Calculated properties

* CsIn$_2$ClBr$_2$ (I4/mmm): DFT (LDA) orientationally averaged electronic relative permittivity ε$_r$,∞ 4.471, long-wavelength index of refraction (isotropic average) 2.115